Calculations on AlB<sub>3</sub>N<sub>2</sub>Sb<sub>2</sub> (Cm, #8) with DFT-PBEsol yield a density of states within about 0.2 eV of the Fermi level of 0.219 states/eV per atom.

Calculations on θ-dinickel silicide (P6<sub>3</sub>/mmc, #194) (at 10 gigapascals) with DFT-r2SCAN yield a density of states within about 0.2 eV of the Fermi level of 0.510 states/eV per atom.

Calculations on PbSi<sub>2</sub> (P3m1, #156) with DFT-r2SCAN yield a density of states within about 0.2 eV of the Fermi level of 0.069 states/eV per atom.

With DFT-PBEsol, we obtain for PdPt<sub>3</sub>Ge<sub>2</sub>Si<sub>2</sub> (Pm, #6) (same cell size and shape as Pt<sub>3</sub>NiGe<sub>2</sub>Si<sub>2</sub>) a density of states within about 0.2 eV of the Fermi level of 0.238 states/eV per atom.